Computed values

According to rev-vdW-DF2, PtPdSi2 (P2_1/m) has a near-Fermi-level density of states (DOS, window half-width ≈ 0.4 eV) of 0.265 states/eV per atom.